Experimentally, undoped LaGaO3 (orthorhombic perovskite, Pnma) has a band gap of 4.4 eV. We ran r²SCAN on Eu(La) in rhombohedral perovskite lanthanum gallate (with 25% europium) (remark: doubtful: the run may have ended in a false, metastable or unconverged electronic or spin state) and found that its calculated largest gap near E_F is 3.666 eV and its calculated HOMO-LUMO gap is 0.000 eV.